Computed values

r2SCAN run on a-InGaZnO₄ obtained at a quenching rate of 270 K ps⁻¹, O atom (bonded to 1 In, 1 Ga and 2 Zn; 3.10 Å from the defect) at interstitial H (charge -1; as H on metal; nearest metals Zn at 1.7 Å, In at 2.0 Å, Zn at 2.1 Å, Ga at 2.7 Å and Ga at 3.4 Å) (remark: such values missed their lab check; a learned potential made the glass; usually not the lowest form at this charge) finished: electric quadrupole coupling constant C_Q of the O-17 nucleus = -2.28 MHz, quadrupolar asymmetry = 0.80